First-principles data

When the reaction Ir(C2H4)2(Cp)* → Ir(C2H4)(Cp)* + C2H4* on Ir(211) precovered with 1.6 (Cp) per nm² (in-plane cell area 1.82 nm²) is calculated with harmonic transition-state theory on rev-vdW-DF2 (remark: this method missed its lab check on clean surfaces' barriers; an adsorbate's ring lies on the surface, and has nearly left its metal; may be too fast, as any rise to the separated fragments isn't counted), the log10 of the forward rate constant in s⁻¹ at 200 °C is 9.2, the log10 of the forward rate constant in s⁻¹ at 300 °C is 10.0 and the log10 of the forward rate constant in s⁻¹ at 400 °C is 10.5. We ran harmonic transition-state theory on optB88-vdW//rev-vdW-DF2 on the reaction RhF6* → RhF5* + F* on Rh(111) precovered with 9.9 O per nm² (1.01 nm² cell) (remark: the same calculation in rev-vdW-DF2 missed its lab check on clean surfaces' barriers; the layer rearranges into a higher form than its reference, and a lower one may exist; the barrier may be too high, as the path starts above the reactants' lowest state; the search may have missed a lower arrangement of the layer; no saddle was found on the path; may be too fast, as any rise to the separated fragments isn't counted) and found that its log10 of the forward rate constant in s⁻¹ at 200 °C is -1.1, its log10 of the forward rate constant in s⁻¹ at 300 °C is 1.5 and its log10 of the forward rate constant in s⁻¹ at 400 °C is 3.4.